r2SCAN+rVV10 predicts that a sheet of GeSb2STe3 [R3m] (1 layer) has a ΔHf of -0.11 eV/atom. DFT (PBE) gives Mn3Al [Fm-3m] (remark: not the ground state; doubtful: the run may have ended in a false, metastable or unconverged electronic or spin state) a ΔHf of -0.08 eV/atom. SCAN predicts that Ge3 Pb1 Si2 [Pmn21] (remark: doubtful: it includes the strain energy of another functional's geometry) has a ΔHf of 0.16 eV/atom. DFT (PBE) gives C2 Fe6 Hg1 Zn1 [Fm-3m] a ΔHf of 0.11 eV/atom. BLYP+D3 predicts that In2 S1 Se1 [R3m] has a ΔHf of -0.72 eV/atom. SevenNet-0 (machine-learned potential) predicts that Mo1 Re1 S4 Ta2 Te4 [Pm] (remark: doubtful: it includes the strain energy of another functional's geometry) has a ΔHf of -0.58 eV/atom. When Ag2 Ge1 S3 (Cmc21) is measured, the formation enthalpy is -198 kJ/mol (298 K, EMF). DFT (PBEsol) predicts that Ag2 Ge1 S3 [Cmc21] has a ΔHf of -0.24 eV/atom. PET-MAD-S 1.6 (machine-learned potential) gives Mo1 Nb1 [Cmmm] a ΔHf of -0.04 eV/atom. DFT (PBE) gives Al1 As2 Ga1 La12 [I4/mmm] a ΔHf of -0.39 eV/atom. WC predicts that Mg3 O4 Zn1 [Pm-3m] has a ΔHf of -2.55 eV/atom. r2SCAN+rVV10 gives WMo2VS8 [Pmm2] (remark: doubtful: it includes the strain energy of another functional's geometry) a ΔHf of -1.04 eV/atom. PBE+D3(BJ) predicts that Ge3 Si2 [Cm] (remark: doubtful: it includes the strain energy of another functional's geometry) has a ΔHf of 0.03 eV/atom.